Simulation summary

Task: estimate the PBEsol result for NbSrSbO6 (space group P312, no. 149) (remark: doubtful: the cell and its end members may not have kept one structure).
Answer: energy relative to the composition-weighted average of SrSb2O6 and SrNb2O6 in their P-31m forms 44.69 meV per atom